DFT results

1. ordered CdS0.5Se0.5 in R3m: PET-OMAD-S (machine-learned potential) volume 26.4 Å³/atom
2. ordered BaHg0.5Zn0.5O2 in P4/mmm: PET-OMat-S (machine-learned potential) polycrystalline shear modulus in the Voigt-Reuss-Hill approximation 21.52 GPa, E_Hill 56.86 GPa, elastic constant C11 100.8 GPa, elastic constant C12 47.33 GPa, elastic constant C13 25.55 GPa, elastic constant C33 84.33 GPa